Computed values

formula	symmetry	case	functional	density of states within about 0.2 eV of the Fermi level [states/eV per atom]
strontium copper silicide SrCu3Si2	#194	(10-10) surface plane, 10.4 Å film	DFT-PBEsol	0.372